Calculated properties

Hf2GeS4Se2 (Cm, #8), -1.5% strain along the [010] axis, no transverse cell relaxation by HSE06+D3(BJ) (remark: without LO-TO splitting) → maximum zone-center phonon frequency (no LO-TO splitting) 373 cm^-1